Calculated properties

## Mo5Si3(110) slab with Si termination and an adsorbed layer of Si atoms, 1.01 nm² surface supercell
optB88-vdW//rev-vdW-DF2 results
remark: not checked against measurements; lies above a mixture of thinner and denser layers in rev-vdW-DF2
E_f per adsorbate at 9.9 nm⁻² (average, referenced to SiH4(g) and H2(g)): -0.09 eV

## polar orthorhombic (Pca21) HfO2 with Lu on 3.12% of the cation sites and Ta on 3.12% of the cation sites, fully relaxed, single Hf30LuTaO64 SQS
HSE06 results
remark: not checked against measurements
a-axis lattice constant: 5.248 Å
unit-cell edge b: 5.036 Å
c-axis lattice parameter: 5.065 Å

## amorphous In-Ga-Zn oxide (In:Ga:Zn = 1:1:2), Zn atom (bonded to 4 O; 3.44 Å from the defect) at interstitial H (charge -1; as H on metal; nearest metals Zn at 1.7 Å, In at 1.9 Å, Zn at 3.2 Å, Ga at 3.3 Å and Ga at 3.3 Å)
HSE06 on r2SCAN geometries results
remark: such values missed their lab check; a learned potential made the glass; usually not the lowest form at this charge
⁶⁷Zn NQCC (C_Q): 44.3 MHz

## AlMe3 adsorbed on bare anatase TiO2(101), associative (non-dissociative) adsorption at 0.86 nm⁻²
ωB97M-V//r2SCAN+rVV10 results
remark: not checked against measurements; counts from the monomer, though the vapour can be largely dimers
binding energy to the surface (negative if bound): -1.59 eV

## gaseous Ga2(OSiMe3)2Cl4 in the saturated vapor over solid Ga2(OSiMe3)2Cl4, hypothetical molecular crystal isostructural with its aluminum counterpart, space group P21/c, 2 formula units per primitive cell
r2SCAN-D4//rev-vdW-DF2 results
remark: the same calculation in rev-vdW-DF2 missed its lab check on differences between like compounds; melting and decomposition are ignored; this method overstates metal-organics' vapor pressures, on average over tenfold
vapour-phase mole fraction at the temperature where the vapour pressure reaches 1 Torr: 1

## amorphous In-Ga-Zn oxide (In:Ga:Zn = 5:1:3), O atom (bonded to 3 In and 1 Zn; 2.41 Å from the defect) at interstitial H (charge -1; as H on metal; nearest metals In at 1.9 Å, In at 1.9 Å, In at 2.5 Å, In at 2.8 Å and Zn at 3.3 Å)
r2SCAN results
remark: not checked against measurements; a learned potential made the glass; usually not the lowest form at this charge; without the cell's charged background, about 0.2 eV higher per unit of positive charge; with the core hole its sign may differ
ΔEB(O 1s, initial state) with respect to the pristine-film O average: 0.03 eV
initial-state O 1s core-level shift (CLS) from the same atom's binding energy in the pristine structure: -0.17 eV

## layered Ruddlesden-Popper perovskite Sr3Ti2O7, (001) film at +3% biaxial strain, space group Cmc21
LDA results
remark: not checked against measurements
strain energy E_strain relative to the zero-stress cell: 223.1 meV per formula unit
average in-plane stress σ_avg (> 0 for tension): 6.4 GPa

## amorphous HfO2 surface with an OH density of 6.7 nm⁻², reaction [C11H19O2]* + HfCp(NMe2)3 → NMe2* + [C11H19O2]Hf(C5H5)(NMe2)2* (HfCp(NMe2)3 = (cyclopentadienyl)tris(dimethylamido)hafnium) at a full inhibitor layer of 2,2,6,6-tetramethyl-3,5-heptanedione (enol) (bound by Hthd + OH* → C11H19O2* + H2O; 1.7 per nm²), 1.19 nm² surface unit cell
ωB97M-V//r2SCAN+rVV10 results
remark: not checked against measurements; from a constrained structure, not a true saddle; one patch of a glass that a learned potential made
ΔE‡ relative to the separated reactants: 3.35 eV
activation barrier from the adsorbed state: 4.24 eV

## intact In–O bond near the amorphous HfO2/amorphous In2O3 interface, 0.5 Å into the amorphous In2O3 from interface 1, total charge 0, reaction: among the atoms of In-O + H2, a step that breaks In-O, In-O, In-O, In-O, In-O, In-O and H-H and forms In-O, In-O, In-O, In-H, In-H, In-O, In-O, In-O and O-H
r2SCAN results
remark: one path at one site in one model; a more direct path may be much lower; not checked against measurements
transition-state energy relative to the isolated neutral site and gas-phase H2: 1.94 eV

## a-SiO2 (4.1 OH/nm²), band of the symmetric C-H stretch of CH3 bonded to Si (2 modes per cell) at the reacting site after the step O-H* + SiMe3Cl → O-SiMe2Cl* + CH4, 1.5 nm² supercell
r2SCAN+rVV10 results
remark: such values missed their lab check in r2SCAN+rVV10; one small patch, and a learned potential made the glass; the product may have lower forms
lowest harmonic normal-mode frequency within the band: 3020 cm⁻¹
maximum harmonic wavenumber among the band's modes: 3025 cm⁻¹

## aqueous oxidation of the Si-Si bond of SiH(SiH3)2-SiH3 (a cluster model of silicon) by H2O2 with F⁻, +3 explicit H2O, [preassociated etchant] = 1 M, stepwise oxidation
LC-ωPBE-D3(BJ)/SMD//B3LYP-D4 results
remark: this method missed its lab check
Gibbs free energy of the reactant complex relative to the separated reactants at 25 °C: 21.6 kJ mol⁻¹
Gibbs energy change on forming the intermediate (bond not yet broken) from the isolated reactants at 25 °C: 79.8 kJ mol⁻¹
TS2 free energy relative to the sum of the isolated reactants (Si-O forms as Si-Si and O-O break with H transfer, T = 25 °C): 134.9 kJ mol⁻¹
ΔGPC relative to isolated reactants (T = 25 °C): -446.7 kJ mol⁻¹

## Br adsorbed on clean Mo(110), coverage 3.6 nm⁻², removal of one surface atom as Mo(g), surface unit cell of 0.84 nm²
rev-vdW-DF2//r2SCAN+rVV10 results
remark: not checked against measurements; an upper bound
minimum removal energy over the sites sampled, any ligands coming from the surface: 7.94 eV

## SiF4/fluorinated β-Ga2O3(010) (F_t 2.9 nm⁻², F_br 8.7 nm⁻²), associative (non-dissociative) adsorption at 0.73 nm⁻²
r2SCAN+rVV10 results
remark: not checked against measurements; the surface is metastable, as it has a lower form
binding energy to the surface (negative if bound): -0.80 eV

## the aqueous cleavage of the Si-N bond of Si(NH2)3-NH2 (a cluster model of silicon nitride) by H3PO4 with H3O⁺, 3 further explicit waters, etchant at 1 mol/L, its parts already together, associative path
LC-ωPBE-D3(BJ)/SMD//B3LYP-D4 results
remark: this method missed its lab check
Gibbs free energy of the reactant complex relative to the separated reactants at 25 °C: -59.6 kJ mol⁻¹
activation free energy from the separated reactants to the first transition state (Si–O bond formation) at 25 °C: -44.3 kJ mol⁻¹
Gibbs free energy of the first intermediate (adduct) relative to the separated reactants at 25 °C: -81.5 kJ mol⁻¹
Gibbs free energy of the second intermediate (adduct) relative to the separated reactants at 25 °C: -69.3 kJ mol⁻¹
relative Gibbs energy of TS2 (4 H transfers, 25 °C, separated reactants = 0): -68.6 kJ mol⁻¹
Gibbs free energy change for forming the third intermediate (adduct) from the isolated reactants at 25 °C: -141.4 kJ mol⁻¹

## gas-phase reaction ZrI → Zr + I
ωB97M-V//PBE0-D3(BJ) results
remark: not checked against measurements; spin-orbit coupling is treated only roughly; a ground state's spin is unsure
BDE_298: 301.7 kJ mol⁻¹
Gibbs free energy of reaction at 298 K and 1 bar: 275 kJ mol⁻¹
Gibbs free energy of reaction at 500 K and 1 bar: 257 kJ mol⁻¹
Gibbs free energy of reaction at 700 K and 1 bar: 238 kJ mol⁻¹

## LuPdAl (#189), monocrystalline with (10-10) top facet, current flow in the plane of that facet and normal to [0001], zero surface specularity
PBEsol + a Boltzmann size-effect model results
remark: not checked against measurements; its bulk resistivity comes from a calculation that missed its lab check; the lattice has imaginary phonons at 295 K in one or more functionals
resistivity of a 5 nm wide square wire at 295 K: 68.7 μΩ·cm
resistivity of a 10 nm wide square wire at 295 K: 53.7 μΩ·cm
resistivity of a 20 nm wide square wire at 295 K: 46.0 μΩ·cm

## niobium subnitride (Nb2N) (#162), silicon dopant on a nitrogen site, lowest-energy inequivalent site, rich limits bounded by the elemental phases or spontaneous vacancy formation, competing compounds not considered
r2SCAN results
remark: not checked against measurements
E_sol(Si), Nb-rich, μ_Si = E_bulk(Si): 1.44 eV
E_sol(Si), N-rich, μ_Si = E_bulk(Si): 4.60 eV

## decomposition of chemisorbed or physisorbed SiClI2 to surface-bound SiI2 and Cl on Co/Si-terminated CoSi2(110)
harmonic transition-state theory on optB88-vdW//rev-vdW-DF2 results
remark: the same calculation in rev-vdW-DF2 missed its lab check on barriers; an adsorbate has partly split
log10 kb (s⁻¹ per site, unit coverages) at 300 °C: 9.9

## interstitial Zn in a-SiCN:H with 21 at.% H, defect charge +2, EF at mid-gap, mean over cells (lowest-energy site in each)
PBEsol on r2SCAN geometries results
remark: not checked against measurements; the glass is a bond-switching model; the guest binds to a flaw of the glass in some cells; the glass settled further in some cells
formation energy with μ_Zn = E(bulk Zn): 1.70 eV
incorporation energy relative to an isolated Zn atom: 0.12 eV

## amorphous InGaZnO4 of low density (4.75 g/cm³), In atom (with a share of the trapped electrons; neighbours O at 2.11, 2.15, 2.20 and 2.24 Å; nearest metal Ga at 2.88 Å; 1.74 Å from the defect) at an O vacancy (charge 0; the missing O was bonded to 2 In and 1 Ga; nearest metals Ga at 1.4 Å, In at 1.7 Å, In at 2.3 Å, Ga at 3.3 Å and Zn at 3.8 Å)
HSE06 ΔSCF on r2SCAN geometries results
remark: not checked against measurements; a learned potential made the glass
In 3d binding energy relative to the average for indium in the defect-free film: -0.37 eV

## amorphous SiC:H with a hydrogen content of 42 at.% (simulation cell Si40C44H60), reaction Si-H + NH3 → Si-NH2 + H2 of one molecule with one Si-H bond, mean of representative bonds, n = 3
r2SCAN+rVV10 results
remark: this method missed its lab check on reaction energies; the glass is a bond-switching model
E_products − E_reactants (free molecule and empty glass as reactants, byproduct removed to the gas phase): 0.01 eV

## a-InGaZnO (In:Ga:Zn = 2:2:1), O atom (bonded to 1 Ga and 2 Zn at 1.82 to 1.94 Å), quenched, defect-free, sample ID 7
LAK on r2SCAN geometries results
remark: such values missed their lab check; a learned potential made the glass
C_Q (e²qQ/h) of ¹⁷O: 4.27 MHz

## glassy In2O3, H atom (of a hydroxyl; nearest O at 0.985 and 2.04 Å; its O has In at 2.24 Å (which has 6 O), In at 2.27 Å (6 O)) at interstitial H (charge -1; as a hydroxyl; nearest metals In at 2.6 Å, In at 2.7 Å, In at 3.0 Å, In at 3.1 Å and In at 3.2 Å)
r2SCAN results
remark: such values missed their lab check, which had only other elements; a learned potential made the glass; it may ionize in a larger cell; metals trap two of the electrons, and in HSE06 such forms are almost never as stable as charge +1; includes a lasting rearrangement of the glass
²H quadrupole coupling constant C_Q: 0.240 MHz
electric-field-gradient (EFG) asymmetry η: 0.03

## TiN(100) (clean surface), (1-ethyl-1,4-cyclohexadiene)(ethylbenzene)ruthenium adsorbed on a full inhibitor layer of pyridine (bound by pyridine → C5H4N* + ½ H2; 4.5 per nm²), 1.78 nm² surface unit cell
optB88-vdW//r2SCAN+rVV10 results
remark: not checked against measurements; its electronic state is in doubt
molecular adsorption energy, E(surface + molecule) − E(surface) − E(molecule): -0.79 eV

## HfZrO4 (Pc), F on O's site next to interstitial H, polar orthorhombic phase, Hf and Zr in alternate (001) planes, charge -2, at a 3-fold site of O, C1 symmetry, local vibrational mode: the highest of 3
r2SCAN results
harmonic frequency shift on replacing the defect's hydrogen with deuterium: -490.5 cm⁻¹
harmonic H/D frequency ratio with the defect's H replaced by D: 1.403

## Ru(CH3C(O)CHC(CH2)O)(acac)* → Ru(acac)* + CH3C(O)CHC(CH2)O* on the Ru(10-11) surface, acac: acetylacetonate
RPBE//rev-vdW-DF2 results
reaction barrier measured from the adsorbed reactant: 1.07 eV

## gas-phase dissociative attachment (e + SnH2(NH2) → NH2⁻ + SnH2)
r2SCAN-D4//ωB97X-D3(BJ) results
remark: not checked against measurements
0 K thermochemical threshold energy: 1.61 eV

## Rh3Te8 (#148), structure optimized with r2SCAN
HSE06 results
remark: without dispersion, so weakly bound layers or chains may lie too far apart
ballistic conductance per unit area across the (0001) plane: 0.102 ×10¹⁵ S/m²
ballistic conductance per unit area across the (10-10) plane: 0.222 ×10¹⁵ S/m²
ballistic conductance per unit area across the (11-20) plane: 0.221 ×10¹⁵ S/m²
ballistic conductance per unit area across the (10-11) plane: 0.192 ×10¹⁵ S/m²

## boron nitride (BN) (#216), carbon dopant on a boron site, net charge -1, off-centre C in the optimised geometry
r2SCAN results
shortest C–N distance among the neighbors of C and of its initial site: 1.48 Å
longitudinal spring constant between carbon and its nearest nitrogen atom among the neighbors of its relaxed and initial positions: 16.8 eV/Å²
C–N distance for the 2nd to 3rd nearest N atoms among the neighbors of C and of its initial site: 1.49 Å
k_stretch(C–N) for the 2nd–3rd nearest N neighbouring C or its starting site: 14.0 eV/Å²
shortest C–B distance among the neighbors of C and of its initial site: 1.61 Å
longitudinal spring constant between carbon and its nearest boron atom among the neighbors of its relaxed and initial positions: 11.4 eV/Å²

## iridium (111) surface with adsorbed SiF, 1.03 nm² surface supercell
rev-vdW-DF2 results
remark: the surface itself rearranges; at best metastable in rev-vdW-DF2; lies above a mixture of thinner and denser layers in rev-vdW-DF2
ΔEf per adsorbate at θ = 14.5 nm⁻² (ref. HF(g), SiH4(g), H2(g)): -1.86 eV

## Al(CH3CH(CH2)CH3)2Cl* → Al(CH3CH(CH2)CH3)2* + Cl* on the Al-terminated θ-CuAl2(001) surface
rev-vdW-DF2 results
remark: this method missed its lab check
reaction barrier measured from the adsorbed reactant: 0.32 eV
Ea,app (from the gas-phase reactant): -1.31 eV

## CF2 on fluorinated monoclinic ZrO2(-111) with 18.0 F/nm², associative (non-dissociative) adsorption at 0.75 nm⁻²
ωB97M-V//r2SCAN+rVV10 results
remark: not checked against measurements; the surface is metastable, as it has a lower form
binding energy to the surface (negative if bound): -0.87 eV